{"compound": "Sc₂CoCuGa₄", "space_group": "Amm2", "method": "r²SCAN", "absorption of a small sphere in water (400 to 700 nm) [μm²/μm³]": 14, "absorption of a small sphere in water (700 to 1350 nm) [μm²/μm³]": 4.8}
{"compound": "CsMo₂O₂(PO₄)(P₂O₇)", "space_group": "P2/c", "method": "HSE", "sizes of the largest moments within atomic spheres (Mo) [μB]": 0.42}
{"compound": "La2RuIr3Ga4", "space_group": "P-4m2", "method": "r²SCAN", "interband ε2 (3 eV)": 13, "interband ε2 (5 eV)": 7.5}
{"compound": "SrAgBiTe₃", "space_group": "P2₁/m", "method": "r²SCAN+rVV10", "distance to the next valence band [eV]": 0.27}
{"compound": "Mn₃Au₇", "space_group": "C2/m", "method": "r²SCAN", "volume [Å³ per atom]": 16.9}
{"compound": "KTlIn₂Te₄", "space_group": "I422", "method": "r²SCAN+rVV10", "nearest neighbours (In–Te) [Å]": 2.83, "nearest neighbours (K–Te) [Å]": 3.62, "nearest neighbours (Tl–Te) [Å]": 3.62}
{"compound": "C₂₁H₁₅FO₂", "space_group": "P2₁", "method": "r²SCAN+rVV10 shifted to the HSE06 gap", "refractive index at 589 nm (nearly perpendicular to the ab plane)": 1.77, "refractive index at 589 nm (along b)": 1.85, "refractive index at 589 nm (at 9° from a)": 1.93}
{"compound": "Na2HgGeS4", "space_group": "I-4", "method": "r²SCAN+rVV10", "formation energy [eV per atom]": -0.78}
{"compound": "Y₂Rh₆Si", "space_group": "Fm-3m", "method": "r²SCAN", "interband ε2 (0.5 eV)": 58, "interband ε2 (0.75 eV)": 29, "interband ε2 (1 eV)": 27, "interband ε2 (1.25 eV)": 24, "interband ε2 (1.5 eV)": 15, "interband ε2 (2 eV)": 31}
{"compound": "CaLaRh", "space_group": "R-3m", "method": "r²SCAN+rVV10", "reflectance (450 nm) [%]": 47, "reflectance (550 nm) [%]": 47, "reflectance (633 nm) [%]": 50, "reflectance (650 nm) [%]": 51}
{"compound": "BaAgCu2Cl6", "space_group": "P-1", "method": "r²SCAN+rVV10", "magnetisation [T]": 0.048, "spin polarisation at Fermi level [%]": -100}
{"compound": "NbIBr₃", "space_group": "Immm", "method": "r²SCAN+rVV10", "quadrupole coupling size (I) [MHz]": 698, "highest NQR line (I) [MHz]": 205}
{"compound": "Y₃SnSe₂", "space_group": "Immm", "method": "r²SCAN+rVV10", "interband ε2 (0.5 eV)": 9.9, "interband ε2 (0.75 eV)": 7.1, "interband ε2 (1 eV)": 5.1, "interband ε2 (1.25 eV)": 5.1, "interband ε2 (1.5 eV)": 6.8, "interband ε2 (2 eV)": 8.7}
{"compound": "Na₅Ti₂Si₂O₉(PO₄)", "space_group": "P-1", "method": "r²SCAN shifted to the HSE06 gap", "refractive index at 589 nm (at 41° from b)": 1.74, "refractive index at 589 nm (at 20° from a)": 1.78, "refractive index at 589 nm (at 49° from b)": 1.81}
{"compound": "Li₂CuF₄", "space_group": "P4₁22", "method": "r²SCAN", "formation energy [eV per atom]": -2.59}
{"compound": "Y3Pd4Si4", "space_group": "Immm", "method": "r²SCAN", "interband ε2 (3 eV)": 15, "interband ε2 (5 eV)": 7.9}